DFT results

Q: What does LDA give for HfSSe (C2/m) (remark: doubtful: it includes the strain energy of another functional's geometry)?
A: The energy of formation is -1.49 eV/atom.

Task: estimate the HSE06 result for BaSrN2Cl (P-1).
Answer: energy of formation -1.18 eV/atom

Q: What does MS2 give for Cs$_{3}$InCl$_{6}$ (R$\bar{3}$) (remark: doubtful: it includes the strain energy of another functional's geometry)?
A: The energy of formation is -1.84 eV/atom.

Q: What does r2SCAN+rVV10 give for RhCu$_{2}$Al (P4mm)?
A: The energy of formation is -0.40 eV/atom.

Task: estimate the PBEsol result for ZrVRu$_{2}$ (Fm$\bar{3}$m).
Answer: energy of formation -0.32 eV/atom

Q: What does SevenNet-l3i5 (machine-learned potential) give for LiTlI$_{2}$ (Cmcm)?
A: The energy of formation is -1.03 eV/atom.

Q: What does TM give for TaNiCu$_{4}$ (F$\bar{4}$3m)?
A: The energy of formation is 0.04 eV/atom.

Task: estimate the MACE-MPA-0 (machine-learned potential) result for ordered CsLi$_{2}$As$_{0.5}$Sb$_{0.5}$ (Pmm2).
Answer: energy of formation -0.57 eV/atom

Task: estimate the r2SCAN result for Ti$_{6}$BSi$_{2}$ (P$\bar{6}$2m).
Answer: energy of formation -0.71 eV/atom

Q: What does WC give for SrSnS2 (Pm)?
A: The energy of formation is -1.48 eV/atom.

Q: What does rVV10 give for ordered BaI$_{0.5}$Cl$_{1.5}$ (Cm)?
A: The energy of formation is -2.61 eV/atom.

Task: estimate the PBEsol result for SrSb$_{3}$ (C2/m).
Answer: energy of formation -0.43 eV/atom

Q: What does PBEsol give for Y$_{4}$Pd$_{3}$PtBi$_{4}$ (P$\bar{4}$3m)?
A: The energy of formation is -1.00 eV/atom.

Task: estimate the PET-OMAD-S (machine-learned potential) result for SrSnPbTe3 (Imm2).
Answer: energy of formation -0.78 eV/atom

Task: estimate the PET-OMat-S+D3(BJ) (machine-learned potential) result for Rb$_{3}$TlCl$_{4}$ (I4/mmm).
Answer: energy of formation -1.96 eV/atom

Q: What does PBEsol give for Ir$_{4}$RhAl$_{5}$ (P4/m)?
A: The energy of formation is -0.96 eV/atom.